Hf₆N₂O in #162, under an applied pressure of 5 GPa; HSE06 (remark: without LO-TO splitting); highest-frequency Γ mode without LO–TO splitting: 548 1/cm
SiSSe in #46, biaxially strained by +2% in the (010) plane; rVV10 (remark: doubtful: it relaxed to a cell whose proportions differ from the given one's by over 8%; without LO-TO splitting); highest-frequency Γ mode without LO–TO splitting: 537 1/cm